Computed values

According to HSE06 + SOC, the Cd0.4375Zn0.5625Se–MgSe heterointerface, strained to InP (001) has an E_c(MgSe) - E_c(Cd0.4375Zn0.5625Se) of 0.884 eV, an E_v(Cd0.4375Zn0.5625Se) - E_v(MgSe) of 0.864 eV, a calculated energy gap of Cd0.4375Zn0.5625Se of 1.78 eV and a calculated energy gap of MgSe of 3.52 eV. At the r2SCAN+rVV10 with HSE06 band edges level, a Sc4C3(110)/BeSe(110) stack shows an E_v(Sc4C3) - E_v(BeSe) of 1.87 eV and an E_c(Sc4C3) - E_c(BeSe) of -0.501 eV. At the r²SCAN level, ordered MgTe0.125S0.875 [F-43m] shows a magnetic moment of 0.00 Bohr magnetons per atom. According to r2SCAN+rVV10 with HSE06 band edges, Ir(111)/Ga2O3(010) (β-gallia structure) has an n-type Schottky barrier height of 1.39 eV. In experiments on Ir on Ga2O3 (β), the Schottky barrier for electrons is 1.29 eV (n-type, e-beam evaporated contact, ideality factor 1.45, I-V). According to r2SCAN+rVV10, AuSn(0001) on top of hexagonal Si3N4(10-10) has a minimum distance across the interface d_min of 2.10 Å and an interface dipole potential of -1.97 eV. At the r2SCAN+rVV10 with HSE06 band edges level, 1L-ZrS2/1L-MoS2 shows an E_c(ZrS2) - E_c(MoS2) of -0.825 eV. At the r2SCAN+rVV10 level, Fm-3m NaCl(100) on F-43m InAs(100) shows an interfacial work of separation of 0.255 J m⁻², a minimum distance across the interface d_min of 2.98 Å and an interface dipole potential of -0.448 eV. At the r2SCAN+rVV10 with HSE06 band edges level, Im-3m Cr(110) on R-3m B6P(10-11) (remark: this method failed a lab check: a barrier's change between two metals on one substrate) shows an n-type Schottky barrier height of 1.34 eV and a p-type Schottky barrier height of 1.86 eV. At the r2SCAN+rVV10 level, V(110)/La-ended La2SiO5(010) (X1 oxyorthosilicate type) (remark: this method failed a lab check: a work of adhesion's change between two substrates) shows an interfacial work of separation of 1.96 J m⁻², a work of adhesion (capped at twice the metal surface energy) of 1.96 J m⁻² and an angle of contact of 109 °. According to r2SCAN+rVV10, Cu(111) on top of ZrTe(11-20) has an interfacial work of separation of 1.98 J m⁻², a minimum distance across the interface d_min of 2.60 Å and a contact potential difference (CPD) of 1.14 eV. At the r2SCAN+rVV10 level, ML Sb2Te3/Rh(111) shows an unrelaxed work of adhesion of 2.00 J m⁻², an interlayer distance of 2.21 Å, a work function Φ of the contact of 5.13 eV and a vacuum level change (sheet-covered minus bare surface) of -0.642 eV. At the r2SCAN+rVV10 with HSE06 band edges level, an AlGaN2(010) [wurtzite (10-10)]/ScN(100) stack shows an E_v(AlGaN2) - E_v(ScN) of -1.67 eV and an E_c(AlGaN2) - E_c(ScN) of 1.80 eV. According to r2SCAN+rVV10, P63/mmc LiO(0001) on I-42d CuGaSe2(101) has an interfacial work of separation of 0.447 J m⁻², a minimum distance across the interface d_min of 1.96 Å and an interface dipole potential of -1.68 eV. According to r2SCAN+rVV10, PbF2(111) on top of hexagonal CdSe(0001)A, coincidence cell 2 has an interfacial work of separation of 0.628 J m⁻², a minimum distance across the interface d_min of 2.21 Å and an interface dipole potential of -0.834 eV. According to r²SCAN, Ca4Bi2O9 [R-3c] has a V/N of 15.5 A^3/atom. According to r²SCAN, Ho4Pt9Al24 [P-1] has a V/N of 16.8 A^3/atom.